Simulation summary

When a (213̄0)-oriented surface of calciotantite (CaTa₄O₁₁) is calculated with r²SCAN+rVV10, the E_surf is 1.46 J/m^2.
We ran TASK on LiBa3Zr5Nb3O21 (Cmc21) and found that its theoretical smallest vertical gap minus fundamental gap at the TASK level is 0.00 eV.
As measured, AlAs (F-43m) has a band gap of 2.15 eV (zincblende, 298 K). We ran HSE06 on cubic AlAs and found that its theoretical energy band gap is 2.08 eV.
When the (103) surface of BaNi2Si2 (I4/mmm) (no spin) is calculated with r2SCAN (remark: perhaps lowered by a distortion), the E_surf is 0.83 J/m^2.
As measured, MnAl2O4 (Fd-3m) has a formation enthalpy of -501.4 kcal/mol (spinel, 298 K). When MnAl2O4 spinel (Fd-3m) is calculated with HSE06, the ΔH_f is -2.84 eV per atom.
When RbSr₂BiO₅ (P2₁/c) is calculated with r²SCAN+rVV10, the G-modulus is 24 GPa and the Young modulus is 63 GPa.
We ran r²SCAN+rVV10 on Cu₂HgSnTe₂Se₂ (C2) and found that its ρ is 6.63 g/cm^3, its energy relative to the most stable decomposition products is 23 meV atom⁻¹, its E_coh is 3.09 eV per atom and its electronic DOS g(E_F) is 0.01 per eV per atom.
We ran r2SCAN on Ni3Te4 (C2/m) and found that its root-mean-square Fermi speed ⟨v_F²⟩^(1/2) is 4.92 10⁵ m/s, its plasma frequency along the a axis is 3.77 eV, its b-axis plasma energy ħω_p is 4.03 eV and its c-axis plasma energy ħω_p is 4.24 eV.
When Sc2GeTe4 (R-3m) is calculated with r2SCAN, the bulk elastic modulus is 25 GPa.
We ran r2SCAN on SrAg₂SiS₄ (I222) and found that its G-modulus is 20 GPa and its Young modulus is 52 GPa.
When BaCuO₂ (Cmcm) is calculated with r²SCAN+U, the ρ is 5.86 g/cm^3 and the energy relative to the most stable decomposition products is -25 meV atom⁻¹.
When Rh₄Cu (R3̄m) is calculated with r2SCAN, the ρ is 11.80 g/cm^3, the energy relative to the most stable decomposition products is 26 meV atom⁻¹, the E_coh is 5.11 eV per atom and the electronic DOS g(E_F) is 1.04 per eV per atom.